Calculated properties

HSE06 gives CuMg4AsS3 (P3m1) an energy above competing phases of 43 meV/atom.

r2SCAN gives MgNb2O9Pb3 (C2/m) an energy above competing phases of 39 meV/atom.

r2SCAN+rVV10 gives HgRbS3Y (P2_1/m) an energy above competing phases of 92 meV/atom.

r2SCAN predicts that LuNaSi (F-43m) has an energy above competing phases of 336 meV/atom.

r2SCAN predicts that SnZr2 (P6_3/mmc) has an energy above competing phases of 30 meV/atom and a states at Fermi level of 0.24 per eV per atom.

r2SCAN gives CaSe2Y (R-3m) an energy above competing phases of 17 meV/atom and a states at Fermi level of 0.37 per eV per atom.

r2SCAN+D4 gives BrOSb (C2/m) an energy above competing phases of 8 meV/atom.

r2SCAN predicts that LiSbSn (P4/nmm) has an energy above competing phases of 61 meV/atom and a states at Fermi level of 0.04 per eV per atom.

r2SCAN predicts that C4CuN3 (Cc) has an energy above competing phases of 424 meV/atom.

r2SCAN+rVV10 gives SSe2Y (Cmcm) an energy above competing phases of -7 meV/atom and a states at Fermi level of 0.15 per eV per atom.

r2SCAN+rVV10 gives Ga4Se3SnTe (Pnma) an energy above competing phases of 28 meV/atom.

r2SCAN predicts that MgMoO4 (I4_1/amd) has an energy above competing phases of 88 meV/atom.